First-principles data

We ran r²SCAN+rVV10 on TiTeF8 (space group P21/c) and found that its ρ is 3.81 g cm⁻³, its ΔE vs. competing phases is 27 meV per atom and its crystal binding energy relative to isolated atoms is 4.39 eV atom⁻¹.
We ran DFT (r2SCAN) on the Rh4Mn3Hf (321) surface (space group Im-3m) and found that its E_surf is 2.31 J m⁻².
When TiPd2O6 (space group Cmmm) is calculated with r²SCANh, the mean atomic volume is 10.4 Å³/atom.
We ran r²SCAN+U on VMgBaF6 (space group P2/m) and found that its net magnetic moment μ is 0.00 Bohr magnetons per atom.
When TiGe2O6 (space group Pnnm) is calculated with r²SCAN+U, the net magnetic moment μ is 0.00 Bohr magnetons per atom.
When TiPdO2 (space group Pmma) is calculated with r²SCAN+U, the mean atomic volume is 12.5 Å³/atom.
We ran DFT (r2SCAN) on Sc2CoS4 (space group Fd-3m) and found that its ρ is 3.23 g cm⁻³, its ΔE vs. competing phases is 30 meV per atom and its crystal binding energy relative to isolated atoms is 5.20 eV atom⁻¹.
When MnNi5Li2O8 (space group Immm) is calculated with r²SCAN+U, the net magnetic moment μ is 0.06 Bohr magnetons per atom.
When wadeite-type TiK2Si3O9 is calculated with DFT (r2SCAN), the net magnetic moment μ is 0.00 Bohr magnetons per atom.
When the Co2GeSi (102) surface (space group P21) (no spin) is calculated with DFT (r2SCAN), the E_surf is 1.78 J m⁻².
We ran DFT (r2SCAN) on V6HfScSr8O24 (space group Pm-3m) and found that its formation energy is -3.15 eV atom⁻¹.
When ScOsO4 (space group P-421m) is calculated with DFT (r2SCAN), the shear modulus μ is 93 GPa and the modulus of elasticity is 244 GPa.
We ran AFQMC on cohesion (against r²SCAN+rVV10) on wurtzite AlP and found that its auxiliary-field quantum Monte Carlo correction to the cohesive energy is -0.06 eV atom⁻¹.
When ScYF6 (space group P21/m) is calculated with DFT (r2SCAN), the ρ is 4.48 g cm⁻³, the ΔE vs. competing phases is 27 meV per atom and the crystal binding energy relative to isolated atoms is 6.02 eV atom⁻¹.
When Ca6ZrO8 (space group Fm-3m) (no spin) is calculated with DFT (r2SCAN), the mean atomic volume is 14.5 Å³/atom.
When Ga3TiSi2 (space group Pmmn) is calculated with DFT (r2SCAN), the calculated energy gap is 0.00 eV.
We ran DFT (r2SCAN) on Ti8CaNa7Te16 (space group P-3m1) and found that its mean atomic volume is 27.0 Å³/atom.
We ran DFT (r2SCAN) on Be7Zn7Se10S4 (space group Fdd2) and found that its net magnetic moment μ is 0.00 Bohr magnetons per atom.
We ran DFT (r2SCAN) on CsRb2NaRu2O8 (space group P-3m1) and found that its energy cost of O2 loss is 1.79 eV per molecule and its first-step weight loss due to O2 release is 0.8 %.
We ran hybrid DFT (HSE06) on ZnCdNi (space group Imma) and found that its calculated energy gap is 0.00 eV.
We ran r²SCAN+rVV10 on CrInMn2S6 (space group C2/m) and found that its formation energy is -0.87 eV atom⁻¹.
We ran DFT (r2SCAN) on K6Ag6BrF23 (space group Cm) and found that its ρ is 3.77 g cm⁻³, its ΔE vs. competing phases is 28 meV per atom and its crystal binding energy relative to isolated atoms is 3.07 eV atom⁻¹.
When FeO (space group C2/c) is calculated with r²SCAN+U, the stabilization energy of the best altermagnetic state over the best non-altermagnetic state is -25.6 meV per magnetic atom.
We ran diffusion Monte Carlo on cohesion (with LDA's fixed nodes) on spinel Sc2MgSe4 (space group Fd-3m) and found that its DMC cohesive energy is 4.58 eV atom⁻¹.
We ran DFT (r2SCAN) on HfTh2O6 (space group Pbcn) and found that its mean atomic volume is 13.9 Å³/atom.
When In2AlAsP2 (space group P1) is calculated with r²SCAN+rVV10, the net magnetic moment μ is 0.00 Bohr magnetons per atom.
We ran r²SCAN+rVV10 on Nb3P4 (space group C2/m) and found that its ρ is 6.01 g cm⁻³, its ΔE vs. competing phases is 31 meV per atom, its crystal binding energy relative to isolated atoms is 5.88 eV atom⁻¹ and its Fermi-level density of states is 0.17 per eV per atom.
We ran r²SCAN+rVV10 on In2PdSe4 (space group Imma) and found that its formation energy is -0.54 eV atom⁻¹.
When Ca3RuCu2 (space group Pnma) is calculated with DFT (r2SCAN), the ρ is 4.05 g cm⁻³, the ΔE vs. competing phases is 38 meV per atom, the crystal binding energy relative to isolated atoms is 3.43 eV atom⁻¹ and the Fermi-level density of states is 0.53 per eV per atom.
When FeMn2S3 (space group I-4m2) (double counting: following, bands: pbesol, kelvin: 600) is calculated with PBEsol+DMFT at 600 K, the proportion of states on the magnetic ions at the poorer edge of the DMFT band gap, defined as 0 if the gap is absent or set by a broad band is 73 %.
We ran DFT (r2SCAN) on Ta7IrHf4Ba6Tl6O36 (space group R-3m) and found that its mean atomic volume is 14.1 Å³/atom.
When Ir2RuO6 (space group P42/mnm) is calculated with DFT (r2SCAN), the largest atom-resolved magnetic moment is 0.55 Bohr magnetons, the J_s is 0.03 T, the absolute DOS spin polarization at E_F is 3 % and the energetic preference for ferromagnetism over the lowest-lying alternative ordering is 15 meV per magnetic atom.